When Nb3AlC2 (space group P63/mmc) (+2% biaxial strain in the (0001) plane, other dimensions held) is calculated with optB88-vdW, the density of states within about 0.4 eV of the Fermi energy is 0.357 states/eV per atom.
When TiMoN₂ (space group P6̄) (-1.5% strain applied along the [11̄00] axis) is calculated with rev-vdW-DF2, the density of states within about 0.4 eV of the Fermi energy is 0.183 states/eV per atom.
When molybdenum(IV) telluride (MoTe₂) (space group Pa3̄) is calculated with r2SCAN+rVV10, the density of states within about 0.4 eV of the Fermi energy is 0.282 states/eV per atom, the spin polarization around the Fermi energy is -84.69 % and the maximum site-projected spin moment is 2.153 μ_B.
When HfTaAlC (space group P6̄m2) is calculated with DFT-PBEsol, the density of states within about 0.4 eV of the Fermi energy is 0.288 states/eV per atom.
We ran DFT-r2SCAN on TaSiC₂ (space group P3m1) (ordered, space group P3m1, 25% unlike pairs) (remark: doubtful: the average over energy may be far from the value at the Fermi level itself, and can even change the other way) and found that its density of states within about 0.4 eV of the Fermi energy is 0.223 states/eV per atom.
We ran DFT (LDA) on elemental antimony (Sb) (space group Cmce) and found that its density of states within about 0.4 eV of the Fermi energy is 0.270 states/eV per atom.
When WNbSe2Te2 (space group P3m1) is calculated with DFT (LDA) (remark: doubtful), the density of states within about 0.4 eV of the Fermi energy is 0.495 states/eV per atom.
We ran DFT-r2SCAN on geversite (platinum diantimonide) ((001) biaxial strain, ε = +3%) and found that its density of states within about 0.4 eV of the Fermi energy is 0.192 states/eV per atom, its ΔE vs. the undeformed cell is 32.54 meV atom⁻¹ and its mean in-plane stress σ∥ (positive = tensile) is 7.018 GPa.
We ran rev-vdW-DF2 on Ag₅Cu₂Al₅ (space group P3m1) and found that its density of states within about 0.4 eV of the Fermi energy is 0.316 states/eV per atom.
We ran DFT-r2SCAN on Hf₅NbC₆ (space group C2/m) and found that its density of states within about 0.4 eV of the Fermi energy is 0.160 states/eV per atom.
When Ti₂NbCN₂ (space group Amm2) ((100) biaxial strain, ε = +1%) is calculated with DFT (LDA), the density of states within about 0.4 eV of the Fermi energy is 0.392 states/eV per atom.
We ran DFT-PBE on CrTiHfN₃ (space group P3m1) and found that its density of states within about 0.4 eV of the Fermi energy is 0.307 states/eV per atom and its maximum site-projected spin moment is 2.359 μ_B.